compound  system  theory  remark  Eckart transmission coefficient for the highest-energy transition state at 100 °C  Eckart transmission coefficient for the highest-energy transition state at 200 °C  Eckart transmission coefficient for the highest-energy transition state at 300 °C  Eckart transmission coefficient for the highest-energy transition state at 400 °C
gas-phase conversion of SiH(CH3)3 to SiH(CH3)2(SCH3) via protonolysis by CH3SH with release of CH4  -  ωB97M-V//ωB97X-D3(BJ)  -  2.3  1.6  1.4  1.3
the gas-phase reaction RuCp2 + Si(NH2)(OSiH3)3 → Ru(NH2)Cp + Si(OSiH3)3(cyclo[CHCHCHCHCH])  second reactant: a molecular model of an amino group on oxide; surface modeled: silicon oxynitride  ωB97M-V//ωB97X-D3(BJ)  another of the model's groups binds in the highest saddle, which may lie too low  1  1  1  1
gas-phase abstraction WH2Cp2 + O → WHCp2 + OH  -  ωB97M-V//ωB97X-D3(BJ)  -  1  1  1  1
NbI5 + BCl3 → NbClI4 + BCl2I (gas-phase ligand exchange)  -  ωB97M-V//ωB97X-D3(BJ)  -  1  1  1  1
Ti(CH3)2I2 + Al(CH3)3 → Ti(CH3)3I + Al(CH3)2I (gas-phase ligand exchange)  -  ωB97M-V//ωB97X-D3(BJ)  -  1.2  1.1  1.1  1.1
ReF6 + AlCl3 → ReClF5 + AlCl2F (gas-phase ligand exchange)  -  ωB97M-V//ωB97X-D3(BJ)  -  1  1  1  1